Simulation summary

Compound & Symmetry & System & Method & Remark & Average electron effective mass [m0] & lab value \\
\hline
lonsdaleite elemental silicon & - & +1.5% shear deformation between [0001] and [1$\bar{1}$00] & DFT-PBEsol & doubtful: the gap is so narrow that the bands may be inverted & 0.27 & unstrained Si (phase not stated): electron mass 0.19 m_e (light electrons (smaller of two masses)) \\
AlFe$_{2}$GaRh$_{2}$Ti$_{2}$ & P$\bar{4}$m2 & - & DFT-r2SCAN & doubtful: the gap is so narrow that the bands may be inverted & 0.79 & - \\
HfPt$_{4}$Sb$_{4}$Zr$_{2}$ & I$\bar{4}$2m & - & DFT-PBEsol & - & 0.27 & - \\
InSH & Pm & -2% uniaxial strain along [001] & rev-vdW-DF2 & - & 0.32 & - \\
Cu$_{2}$HfMnS$_{4}$ & I$\bar{4}$2m & +1% equibiaxial strain in (010) & DFT-HSE06 & - & 0.59 & - \\
CaZn2O3 & P3m1 & at 12 GPa & DFT-PBEsol & - & 0.24 & - \\
Ba3P2O2Se6 & P-3m1 & on the lattice of Ba3P2O2S6 & DFT-r2SCAN & - & 0.35 & - \\
BGaIn$_{2}$NP$_{3}$ & P1 & +1% equibiaxial strain in (010) & DFT-r2SCAN & - & 0.15 & - \\
2H-aluminium nitride & - & +1.5% shear deformation between [1$\bar{1}$00] and [11$\bar{2}$0] & HSEsol & - & 0.30 & - \\
C$_{10}$H$_{8}$BrN$_{3}$O$_{2}$ & P2$_{1}$/m & - & rVV10 & doubtful & 7.43 & - \\
SrHOCl & P63mc & - & DFT-r2SCAN & - & 0.42 & - \\
KAgH3 & I4/mmm & - & DFT (LDA) & doubtful: the gap is so narrow that the bands may be inverted & 0.14 & - \\
AlCdCuTe$_{3}$ & Cm & - & vdW-DF-cx & - & 0.09 & - \\
sulfuric anhydride & P$\bar{4}$2$_{1}$c & - & r²SCAN+D3(BJ) & - & 0.78 & - \\
GeOSe & P3$_{1}$ & - & DFT-HSE06 & - & 0.36 & - \\
C$_{20}$H$_{24}$N$_{4}$O$_{10}$ & P$\bar{1}$ & - & r²SCAN+D3(BJ) & doubtful: the cell isn't fully relaxed & 4.98 & - \\
S$_{3}$TeW$_{2}$ & - & two-dimensional structure & r²SCAN+rVV10 & - & 0.44 & - \\
CuF$_{6}$Rb & R$\bar{3}$ & - & DFT-r2SCAN & doubtful & 5.07 & - \\
HfO$_{8}$SiZr$_{2}$ & Pmmn & - & GAM & doubtful & 1.11 & - \\
cubic stannic oxide & Pa$\bar{3}$ & +2.25% shear deformation between [110] and [001] & DFT-HSE06 & - & 0.19 & unstrained SnO2 (P42/mnm): electron mass 0.3 m_e (density-of-states) \\
C$_{18}$H$_{8}$N$_{4}$O$_{2}$ & C2/m & uniaxial strain ε = -2% along [100] & rVV10 & doubtful & 2.64 & - \\
GaInMgO$_{4}$ & R3m & - & DFT-r2SCAN & - & 0.27 & - \\
GeSi$_{6}$Sn & I$\bar{4}$ & +1.2% equibiaxial strain in (100) & r²SCAN-L & - & 0.28 & - \\
Al2Se3 & Imm2 & - & GLLB-SC & doubtful & 0.39 & - \\
BaBiHgRb & F$\bar{4}$3m & - & TM & - & 0.18 & - \\
Hf2PtS6 & R-3 & - & TASK & doubtful & 1.42 & - \\
Ga$_{2}$Se$_{2}$Te & I4$_{1}$md & -1.5% equibiaxial strain in (001) & r²SCAN+D3(BJ) & doubtful & 0.41 & - \\
In$_{2}$N$_{5}$Sc$_{2}$Y & C2/m & - & DFT-r2SCAN & - & 0.72 & - \\
AlBiCa$_{2}$O$_{6}$ & I4/m & - & WC & - & 0.37 & - \\
BeSe$_{2}$TeZn$_{2}$ & P3m1 & +2.25% equibiaxial strain in (10$\bar{1}$0) & GLLB-SC & - & 0.14 & - \\
calcium fluorotitanate & Fm$\bar{3}$m & -1% equibiaxial strain in (001) & WC & doubtful & 4.12 & - \\
pyrite-type N$_{2}$Si & - & -1.2% equibiaxial strain in (001) & GFN1-xTB (tight binding) & doubtful & 1.83 & - \\